Computed values

Calculations on TiGeSiO6 (P2) with PBEsol yield a formation energy of -2.5 eV/atom.
With rVV10, we obtain for AlGaAs2 (P-3m1) a formation energy of 0.0 eV/atom.
Calculations on ordered MoSe₀.₅Te₁.₅ (P3m1) with rev-vdW-DF2 yield a formation energy of -0.3 eV/atom.
Calculations on Cl1 I1 Pb1 (F4̄3m) with PBE yield a formation energy of -0.9 eV/atom.
Calculations on Lu3Pt2NiBi3 (Imm2) with PBEsol yield a formation energy of -0.9 eV/atom.
With SevenNet-l3i5 (machine-learned potential), we obtain for Ca1 La2 O6 Ti1 (R3̄) a formation energy of -3.3 eV/atom.
Calculations on wurtzite InSb (started as wurtzite) with r²SCAN+SOC yield a formation energy of -0.2 eV/atom. Measurements on InSb (ZnS type, F-43m) find a formation enthalpy of -30.7 kJ/mol, or -0.159 eV/atom (298 K).
Calculations on Mg1 Pb6 Se8 Zn1 (P2/m) with PBE yield a formation energy of -0.6 eV/atom.
With PBEsol, we obtain for Cl3 Cs1 Zn1 (R3̄m) a formation energy of -1.6 eV/atom.
Calculations on ordered SnTe₁.₅Se₀.₅ (R3̄m) with r²SCAN+rVV10 (remark: doubtful: it includes the strain energy of another functional's geometry) yield a formation energy of -0.2 eV/atom.
Calculations on B1 N1 (P6̄m2) with PBE yield a formation energy of 1.3 eV/atom. In the lab, B1 N1 (phase not stated) shows a formation enthalpy of -59.97 kcal/mol, or -1.3 eV/atom (298 K, crystalline, fluorine bomb calorimetry).
Calculations on Ga2 Na2 S3 Se1 (Pm) with PBE+D3(BJ) (remark: doubtful: it includes the strain energy of another functional's geometry) yield a formation energy of -0.6 eV/atom.